Calculated properties

V_O complex with 2 N replacing 2 neighboring O, near the a-Al2O3/a-SiO2 interface, 0.6 Å into the amorphous Al2O3 from interface 1 by HISS (remark: one site in one model; shallow levels aren't counted; involves a charge at which two N have bonded as N2 or its anion; the defect moves or rebonds away from this site; includes a wider rearrangement of the stack) → equilibrium trap charge state with E_F at E_v of a-Al2O3 3 e, stable charge state at the CBM of amorphous Al2O3 -2 e